Mg₂AsBr (R3m), neutral Mg-site vacancy (3-fold site), relative to the pure elements, supercell of 28 atoms by MACE-MPA-0 (machine-learned potential) → defect formation energy 2.85 eV
VO₂(R), (001) slab, t_film = 7.1 Å by PET-OMat-S (machine-learned potential) → surface energy 1.52 J/m2
Sn₂S₃Se, two-dimensional crystal by revPBE → electron affinity 5.11 eV
Mg-Pb compound MgPb (Pmma), (001) slab, t_film = 21.4 Å by DFT (PBEsol) → surface energy 0.46 J/m2
ZrSnGe₂O₈ (P1̄) by DFT (PBEsol) → bulk modulus 235 GPa
Ba-Sr compound BaSr (Pm3̄m) by DFT (PBEsol) → bulk modulus 11 GPa
Te(0001) surface (P3₁21), t_film = 6.0 Å by DFT (PBE) (remark: doubtful: it includes the strain energy of another functional's geometry) → surface energy 0.20 J/m2
strontium zirconium lead oxide Sr₂ZrPbO₆ (Fm3̄m) by HSE06@PBE → theoretical band gap 4.44 eV
lithium silver tantalum telluride LiAgTa₂Te₆ (C2/m) by DFT (r2SCAN) → density of states within about 0.4 eV of the Fermi level 0.188 states/eV per atom
MnPTe₃, substitutional Si on the P site in a sheet, substituted fraction x = 1/6 by MACE-MPA-0 (machine-learned potential) → substitution energy -0.79 eV
InGaSeTe (P6̄m2) by PBE+D3(BJ) → lattice constant a 4.051 Å, lattice constant c 16.71 Å
scandium aluminum gallium oxide Sc₂AlGaO₆ (R3) by MACE-MPA-0 (machine-learned potential) → volume 10.5 Å³/atom
WSiGe (Pmmn) by DFT (r2SCAN) → density of states within about 0.4 eV of the Fermi level 0.158 states/eV per atom
ScInAl2S6 (R3), Hg substituting for Al (site 1 of 2), 1 in 8 by DFT (PBEsol) → substitution energy 3.68 eV
SiC₂N₄ (Pn3̄m), substitutional Al on the C site, substituted fraction x = 1/8 by RPBE → substitution energy 2.25 eV
Pt-Co-Al compound PtCoAl (I4mm), (100) slab, t_film = 6.9 Å by DFT (PBEsol) → surface energy 2.01 J/m2
In3Ga2AlAsN5 (P3m1) by PET-MAD-S 1.6 (machine-learned potential) → energy of formation -0.30 eV/atom
Si₄GeC₃ (P4̄3m), substitutional Al on the Si site, substituted fraction x = 1/16 by PBEsol+D3(BJ) → density of states within about 0.4 eV of the Fermi level 0.190 states/eV per atom
bixbyite In₂O₃ (Ia3̄), neutral In-site vacancy (site 1 of 2), 40-atom supercell by DFT (r2SCAN) → net spin moment of the cell 3.001 μB, largest spin moment on one atom 0.317 μB
Ga5AlAs6 (Cm), Sn substituting for Ga (site 3 of 3), 20% Sn by DFT (PBE) → lattice constant a 7.200 Å, lattice constant b 12.47 Å, lattice constant c 7.219 Å, mean distance from the doped site to its 4 nearest neighbours 2.696 Å, change in volume per atom 6.502 %
SnSi₂HfO₈ (Pmmm) by DFT (PBE) (remark: doubtful: it includes the strain energy of another functional's geometry) → energy of mixing from Sn3HfO8 and Si3HfO8 in the Pmmm structure 19.45 meV/atom
Ta-W compound TaW₃ (Cmmm), (010) slab, t_film = 4.5 Å by vdW-DF-C09 (remark: doubtful: it includes the strain energy of another functional's geometry) → surface energy 3.64 J/m2
MnCdV2O7 (C2) by DFT (PBE) → mean electron mass 1.99 m_e
β-MgCl₂, two-dimensional crystal, 4L by SevenNet-l3i5+D3(BJ) (machine-learned potential) → cleavage energy 0.20 J/m2
monoclinic In₂Ge₂O₇(110) surface, t_film = 10.6 Å by DFT (PBE) → electron affinity 5.86 eV
copper zinc oxide CuZnO₂, (110) thin film, ~8 Å slab cut parallel to {110} of the tetragonal parent structure, with Pb occupying the outermost Cu sites by DFT (PBEsol) → largest spin moment on one atom 0.449 μB
Cd₂AsI (P3m1), two-dimensional crystal, 2L by PBE+D3(BJ) → mean distance to the nearest neighbour 2.688 Å, height between the outermost atoms 11.74 Å, mean spacing of the layers 7.596 Å
indium gallium aluminum phosphide InGaAlP₃ (P3m1), (112̄0) slab, t_film = 6.0 Å by DFT (PBE) → surface energy 0.73 J/m2
Al₂NP (P3m1) by PW91 (remark: doubtful: it includes the strain energy of another functional's geometry) → energy of formation -0.79 eV/atom
indium iodide InI (Cmcm), (001) slab, t_film = 11.7 Å by revTPSS → ionization energy 5.30 eV
alpha-Ta₂C(101̄0) surface (P3̄m1), t_film = 13.5 Å by DFT (PBEsol) → work function 3.71 eV
CuPt-ordered GaAlAs₂, substitutional Zn on the Ga site, substituted fraction x = 1/7 by DFT (PBE) → lattice constant a 4.047 Å, lattice constant c 19.96 Å, mean distance from the doped site to its 4 nearest neighbours 2.475 Å, change in volume per atom -0.186 %